Calculated properties

Ir [R-3m], (0001) surface, 13.3 Å film
functional: r2SCAN+SOC
WF: 5.5 eV
lab value: Ir (Fm-3m): work function = 5.2 eV

Cd2Zn3S5 [Cm], (010) surface, 3.9 Å film
functional: r2SCAN+D3(BJ)
E_surf: 0.5 J m⁻²

Hf2ZrS2Se4 [C2/m], sheet, 2 layers
functional: GLLB-SC
theoretical smallest valence-to-conduction band gap at the same k-point: 1.557 eV

Ca3YHf2As6 [C2/m], (010) face, film 17.8 angstroms in thickness
functional: r2SCAN+SOC
remark: doubtful: it includes the strain energy of another functional's geometry
E_surf: 1.2 J m⁻²

Zr2VSe6, neutral Zr-on-vanadium antisite in a sheet, 36-atom supercell
functional: r2SCAN
WF: 5.8 eV

quartz-type germanium dioxide, Rh atom occupying a Ge lattice site, 16.7% Rh doping
functional: optB86b-vdW
net spin magnetization integrated over the cell: 1 Bohr magnetons
highest spin magnetic moment among all atomic sites: 0.589 Bohr magnetons

YAl2In3Te6 [C2/m]
functional: mBEEF
theoretical band gap E_g: 0.0 eV

HgZn4S3Te2 [R3m], (11-20) face, film 4.1 angstroms in thickness
functional: HSE06
remark: doubtful: it includes the strain energy of another functional's geometry
E_surf: 0.2 J m⁻²